DD-PBE0 on HSE06 geometries run on wurtzite GaN in P63mc, Fe on Ga's site next to S on N's site, charge +1, spin 5/2, about C3v symmetry finished: total spin-up minus spin-down population of the Fe atoms = 4.00 electrons, total spin-up minus spin-down population of the Ga atoms = 0.12 electrons, total spin-up minus spin-down population of the N atoms = 0.75 electrons, total spin-up minus spin-down population of the S atoms = 0.13 electrons